DFT results

Q: What does r2SCAN+U give for magnesium zirconium trioxide (space group R3c)?
A: The ρ is 4.73 g/cm3.

Task: estimate the r2SCAN result for intermetallic Mn4Ni3Cu8Al (space group P4/mmm).
Answer: ρ 8.03 g/cm3, E_compound − E_competing phases 73 meV/atom, E_coh 3.96 eV/atom and DOS at the Fermi level 0.45 per eV per atom

Q: What does r2SCAN give for Co2Al2Si3 (cobalt aluminum silicide) (space group C2/m)?
A: The ρ is 4.39 g/cm3, the E_coh is 4.71 eV/atom and the DOS at the Fermi level is 0.378 per eV per atom.

Q: What does r2SCAN give for aluminium azide (space group R-3)?
A: The ρ is 1.26 g/cm3, the E_compound − E_competing phases is 569 meV/atom and the E_coh is 4.44 eV/atom.

Q: What does r2SCAN give for Na4MgTi4Te9 (sodium magnesium titanium telluride) (space group P3m1)?
A: The ρ is 4.84 g/cm3, the E_compound − E_competing phases is 22 meV/atom, the E_coh is 3.48 eV/atom and the DOS at the Fermi level is 0.26 per eV per atom.

Task: estimate the r2SCAN result for TiGa3Si2 (space group Cmc21).
Answer: ρ 5.30 g/cm3, E_compound − E_competing phases 73 meV/atom, E_coh 3.96 eV/atom and DOS at the Fermi level 0.31 per eV per atom

Task: estimate the r2SCAN+rVV10 result for AlNS2Ti (space group P3m1).
Answer: ρ 3.10 g/cm3, E_compound − E_competing phases 204 meV/atom and E_coh 5.30 eV/atom

Task: estimate the r2SCAN result for ordered FeGe0.2Si0.8 (space group P-3m1).
Answer: ρ 7.28 g/cm3, E_compound − E_competing phases 88 meV/atom, E_coh 4.74 eV/atom and DOS at the Fermi level 0.14 per eV per atom

Task: estimate the r2SCAN result for W7Si3 (tungsten silicide) (space group P4/nmm).
Answer: ρ 15.42 g/cm3, E_compound − E_competing phases 2 meV/atom, E_coh 7.12 eV/atom and DOS at the Fermi level 0.27 per eV per atom

Q: What does r2SCAN give for MgMo2N4 (space group Pmma)?
A: The ρ is 5.85 g/cm3, the E_compound − E_competing phases is 301 meV/atom, the E_coh is 5.09 eV/atom and the DOS at the Fermi level is 0.49 per eV per atom.

Task: estimate the r2SCAN+U result for MnFe4W3O16 (manganese iron tungsten oxide) (space group C2).
Answer: ρ 6.88 g/cm3 and E_compound − E_competing phases 22 meV/atom

Task: estimate the optB88-vdW result for Nb2SeS2 (space group P21/c).
Answer: ρ 5.75 g/cm3 and DOS at the Fermi level 0.14 per eV per atom

Q: What does r2SCAN+rVV10 give for NiGaTe2 (nickel gallium telluride) (space group P3m1)?
A: The ρ is 6.70 g/cm3, the E_compound − E_competing phases is 54 meV/atom, the E_coh is 3.52 eV/atom and the DOS at the Fermi level is 0.34 per eV per atom.

Task: estimate the r2SCAN+rVV10 result for AsBO3Se (space group P1).
Answer: ρ 3.71 g/cm3, E_compound − E_competing phases 55 meV/atom and E_coh 5.00 eV/atom

Q: What does r2SCAN+rVV10 give for PdTe4 (palladium telluride) (space group P-3m1) (nonmagnetic calculation)?
A: The ρ is 7.40 g/cm3, the E_coh is 3.06 eV/atom and the DOS at the Fermi level is 0.313 per eV per atom.

Q: What does r2SCAN+rVV10 give for Mo3N5SiSn (space group P-1)?
A: The ρ is 6.80 g/cm3, the E_compound − E_competing phases is 70 meV/atom, the E_coh is 5.73 eV/atom and the DOS at the Fermi level is 0.18 per eV per atom.